Q: What does ωB97M-V//ωB97X-D3(BJ) give for the gas-phase ion-pair formation e⁻ + GeCl2I2 → GeCl2I⁺ + I⁻ + e⁻ (remark: not checked against measurements)?
A: The E_th (thermochemical, 0 K) is 7.56 eV.